First-principles data

Au3 O6 Tl1 [No. 12], point defect Mn_Au (site 2 of 2), 1-in-9 replacement
functional: HSE06 hybrid DFT
theoretical widest DOS gap near the Fermi level E_F: 2.169 eV
theoretical occupied-unoccupied gap: 2.169 eV
net spin magnetisation per cell: 4 Bohr magnetons
maximum spin magnetic moment on a single atom: 3.426 Bohr magnetons

InGa5P6 [P-4m2], neutral In-on-Ga antisite (site 3 of 3), 24-atom cell
functional: WC
theoretical widest DOS gap near the Fermi level E_F: 1.373 eV
theoretical occupied-unoccupied gap: 1.373 eV

β-ZnB4O7, point defect Ge_B (site 1 of 2), 1-in-16 replacement
functional: DFT (PBEsol)
theoretical widest DOS gap near the Fermi level E_F: 2.940 eV
theoretical occupied-unoccupied gap: 0.415 eV

O7 P2 Sr2 [No. 12], point defect Sn_P, x_Sn = 16.7%
functional: HSE06 hybrid DFT
theoretical widest DOS gap near the Fermi level E_F: 3.466 eV
theoretical occupied-unoccupied gap: 2.221 eV
net spin magnetisation per cell: 1 Bohr magnetons
maximum spin magnetic moment on a single atom: 0.831 Bohr magnetons